DFT results

According to r2SCAN+D3(BJ)-ATM, a neutral missing C atom (site 6 of 8) in Ti3Si5C8 (#6) (32-atom supercell, elemental reference states) has a defect formation energy of 2.28 eV.
At the HSE06 level, a neutral In-on-Tl antisite defect in InTlK2O4 (#10) (32-atom supercell, elemental reference states) (remark: doubtful: it includes the strain energy of another functional's geometry) shows a defect formation energy of -2.50 eV.
At the optB88-vdW level, a neutral Sr-on-Nb antisite defect in Nb4Sr3O12 (#204) (38-atom supercell, elemental reference states) (remark: doubtful: it includes the strain energy of another functional's geometry) shows a defect formation energy of 1.52 eV.
According to r2SCAN, a neutral missing P atom (next to 3 Hf and 6 Rh) in RhHfP (#157) (27-atom supercell, elemental reference states) has a defect formation energy of 1.69 eV.
At the PET-OMat-S (machine-learned potential) level, a neutral missing Al atom (next to 8 Al and 6 Mn) in Al4Mn3 (#139) (35-atom supercell, Al-rich conditions) shows a defect formation energy of 1.72 eV.
According to LDA, a neutral missing Sb atom in a sheet of SbTeCl (36-atom supercell, elemental reference states) (remark: doubtful: it includes the strain energy of another functional's geometry) has a defect formation energy of 2.82 eV.
At the PBEsol level, a neutral Ag vacancy (site 3 of 3) in Ba2Ag4SnGe3 (P-4m2) (40-atom cell, from the pure elements) shows a defect formation energy of 0.73 eV.
According to PET-MAD-S 1.6 (machine-learned potential), a neutral interstitial F atom in Ga3InSe4Te2 (#8) (30-atom supercell, elemental reference states) has a defect formation energy of -2.25 eV.
According to LAK, a neutral interstitial Ar atom in Ti2Zr2GeSi (#99) (24-atom supercell, elemental reference states) (remark: doubtful: it includes the strain energy of another functional's geometry) has a defect formation energy of 8.11 eV.
At the PBEsol level, a neutral missing Pt atom (8-fold site) in AlPt3Ca2Ge4 (#115) (30-atom supercell, elemental reference states) shows a defect formation energy of 2.03 eV.
At the r2SCAN+SOC level, a neutral missing Cu atom in CuRhIrSi (#216) (32-atom supercell, elemental reference states) shows a defect formation energy of -0.07 eV.
At the PBEsol level, a neutral Mo vacancy in Ti3MoC4 (R-3m) (32-atom cell, from the pure elements) shows a defect formation energy of 5.17 eV.
According to r2SCAN, a neutral La-on-Ta antisite defect in Ir2Ta2La (#139) (25-atom supercell, elemental reference states) has a defect formation energy of 1.17 eV.
At the r2SCAN level, a neutral S-on-As antisite defect (site 1 of 2) in Y8SiAs4S3 (#166) (32-atom supercell, elemental reference states) shows a defect formation energy of -0.92 eV.
According to LDA, a neutral missing S atom (next to 2 Re) in SnRe3S4Te4 (#160) (24-atom supercell, elemental reference states) (remark: doubtful: it includes the strain energy of another functional's geometry) has a defect formation energy of 2.90 eV.
At the AM05 level, a neutral native Ti interstitial in NbTiBa2O6 (#123) (30-atom supercell, elemental reference states) (remark: doubtful: it includes the strain energy of another functional's geometry) shows a defect formation energy of 4.39 eV.
According to PBEsol, a neutral Bi-on-Au antisite (site 2 of 4) in Au8Cu4Bi (C2/m) (26-atom cell, from the pure elements) has a defect formation energy of 0.23 eV.
At the HSE06 level, a neutral N vacancy (next to 3 Al and 2 Sc) in ScAl2N3 (P-6m2) (48-atom cell, from the pure elements) (remark: doubtful: it includes the strain energy of another functional's geometry) shows a defect formation energy of 4.96 eV.
According to r2SCAN+D3(BJ), a neutral Ta vacancy (site 2 of 2) in Zr3Ta2Ti3Si8 (Pm) (32-atom cell, from the pure elements) has a defect formation energy of 2.50 eV.
At the r2SCAN level, a neutral interstitial N atom in FeHf6Ge2 (#157) (27-atom supercell, elemental reference states) (remark: doubtful) shows a defect formation energy of -2.82 eV.
At the TM level, a neutral missing Mo atom in MoZr2Ge6 (#21) (36-atom supercell, elemental reference states) (remark: doubtful: it includes the strain energy of another functional's geometry) shows a defect formation energy of 2.94 eV.
At the r2SCAN+rVV10 level, a neutral Ni-on-Cr antisite in Ag2NiCr2Se6 (C2/m) (33-atom cell, from the pure elements) (remark: doubtful: it includes the strain energy of another functional's geometry) shows a defect formation energy of 1.35 eV.
According to r2SCAN, a neutral Y vacancy in Mg2YPd3 (P4/mmm) (24-atom cell, from the pure elements) has a defect formation energy of 2.76 eV.
According to r2SCAN+SOC, a neutral missing In atom (site 3 of 3) in GaInSb2 (#6) (24-atom supercell, elemental reference states) (remark: doubtful) has a defect formation energy of 2.31 eV.
At the optPBE-vdW level, a neutral missing F atom in AlSeO4F (#2) (28-atom supercell, elemental reference states) (remark: doubtful: it includes the strain energy of another functional's geometry) shows a defect formation energy of 5.09 eV.
According to PBEsol, a neutral missing Sn atom in SnCdGeO5 (#15) (32-atom supercell, elemental reference states) has a defect formation energy of 11.56 eV.
According to optB88-vdW, a neutral missing C atom (site 1 of 3) in Ge2SiC (#6) (24-atom supercell, elemental reference states) (remark: doubtful: it includes the strain energy of another functional's geometry) has a defect formation energy of -0.27 eV.
According to vdW-DF-cx, a neutral Zr vacancy in Zr2PtGe2 (P4/mbm) (30-atom cell, from the pure elements) (remark: doubtful: it includes the strain energy of another functional's geometry) has a defect formation energy of 2.09 eV.
According to HSE06, a neutral native N interstitial in NbTa6N7 (#38) (28-atom supercell, elemental reference states) (remark: doubtful: it includes the strain energy of another functional's geometry) has a defect formation energy of 5.66 eV.
According to optPBE-vdW, a neutral As-on-S antisite defect (site 1 of 2) in Y8As3PS4 (#166) (32-atom supercell, elemental reference states) (remark: doubtful: it includes the strain energy of another functional's geometry) has a defect formation energy of 1.14 eV.
According to MACE-MPA-0 (machine-learned potential), a neutral missing H atom (site 7 of 11) in Sc4H11F (#8) (32-atom supercell, elemental reference states) (remark: doubtful: a label or description may not fit the structure that was computed) has a defect formation energy of 0.10 eV.
At the GAM level, a neutral missing O atom (site 1 of 3) in Al2SnO4 (#40) (42-atom supercell, elemental reference states) (remark: doubtful: it includes the strain energy of another functional's geometry) shows a defect formation energy of 5.52 eV.